Simulation summary

RhPdIn2 (211) [Fm-3m] by r2SCAN -> work function Φ 4.40 eV
LuZr2TaPbC3 [P-6m2] by r2SCAN -> atomic volume 15.5 Å³/atom
Nb3V9Au6C8 [P31m] by r2SCAN -> shear modulus of elasticity 87 GPa, Young's modulus 229 GPa
SmAgS2 [I4_1md] by r2SCAN -> formation energy from the elements -1.52 eV per atom